With harmonic transition-state theory on RPBE//rev-vdW-DF2, we obtain for *Co(CH2CHCH2)(CO) → *Co(CO) + *CH2CHCH2 on the Si-terminated (111) facet of CoSi2 a log10 of the forward rate constant in s⁻¹ (200 °C) of 10.7, a log10 of the forward rate constant in s⁻¹ (300 °C) of 11.3, a log10 of the forward rate constant in s⁻¹ (400 °C) of 11.7 and a log10 of the backward rate constant in s⁻¹ (300 °C, per site at unit coverages) of 6.6.